Simulation summary

[r2SCAN+rVV10] LiPbPaS4 (Imma): nearest-neighbour Li–S distance = 2.51 Å, nearest-neighbour Pa–S distance = 2.57 Å, nearest-neighbour Pb–S distance = 2.91 Å
[r2SCAN] CaTiIrO6 (P-31c, no. 163): nearest-neighbour Ir–O distance = 1.93 Å, nearest-neighbour Ti–O distance = 1.96 Å, nearest-neighbour Ca–O distance = 2.37 Å
[r2SCAN+rVV10] AmTe2O5Br (I4/mmm): nearest-neighbour Te–O distance = 1.91 Å, nearest-neighbour Am–O distance = 2.57 Å, nearest-neighbour Te–Br distance = 3.33 Å
[r2SCAN] GdIn (Pmmm, no. 47): nearest-neighbour Gd–In distance = 3.33 Å
[r2SCAN] Na4Ge2S5 (P-1, no. 2): nearest-neighbour Ge–S distance = 2.19 Å, nearest-neighbour Na–S distance = 2.82 Å
[r2SCAN] MgTiAgAu (F-43m): nearest-neighbour Mg–Ag distance = 2.81 Å, nearest-neighbour Mg–Au distance = 2.81 Å, nearest-neighbour Ti–Ag distance = 2.81 Å
[r2SCAN+rVV10] Ba3Ga2Bi4 (C2/c): nearest-neighbour Ga–Bi distance = 2.76 Å, nearest-neighbour Ba–Bi distance = 3.46 Å
[r2SCAN+rVV10] C8H6N6NiZn (C2/c, no. 15): nearest-neighbour C–H distance = 1.09 Å, nearest-neighbour C–N distance = 1.16 Å, nearest-neighbour Ni–C distance = 1.82 Å, nearest-neighbour Zn–N distance = 1.93 Å